Within DFT (r2SCAN), amorphous SiO2/HfO2 with an oxide layer of 75% Pm and 25% Ga (remark: a learned potential made the glass) is found to have a Vth change of -0.537 V, an increase in total thickness (Δd) of 2.50 Å and an energy relative to the crystalline oxide, normalised per cation of -0.219 eV. Within r2SCAN with HSE06 band edges, the interface between ZrSi and AlAs(110) (remark: this method failed a lab check: a barrier's change between two contacts on one III–V crystal; this method failed a lab check: a barrier's change between two nitrides or other such compounds on Si or Ge) is found to have an n-type Schottky barrier height of 1.05 eV and a p-type Schottky barrier height of 0.946 eV.